DFT results

1. AuNi2Pt3 in P4/mmm, No. 123, at 2.5 gigapascals: r²SCAN (remark: doubtful) min. optical phonon freq. at Γ (imag. as negative) 48.61 cm-1